Calculations on ScTaCo2Bi2 (space group Pmn21) with DFT-PBEsol (remark: doubtful) yield a directional harmonic mean hole mass ⟨1/m_h*⟩⁻¹ of 0.697 m_e.
Calculations on neutral antisite Ga on the Rh sublattice (GaRh) (site 1 of 2) in MnRh2Ga4 (space group P4/mmm) (28-atom supercell, referenced to the pure elements) with DFT-PBEsol (remark: doubtful: the cells may be in different spin or electronic states, so their differences needn't come from the stated change) yield a formation energy E_f of 1.93 eV.
With DFT (r2SCAN), we obtain for P substituting for Te (next to 2 Pt and 1 Sn) in SnPtS2Te2 (space group Imm2) (1 in 8) a density of states within about 0.4 eV of the Fermi energy of 0.186 states/eV per atom.
Calculations on the SrTiSn3(11-20) surface (space group P63/mmc) (slab thickness = 3.5 Å) with r²SCAN+SOC yield a density of states within about 0.2 eV of the Fermi energy of 1.150 states/eV per atom.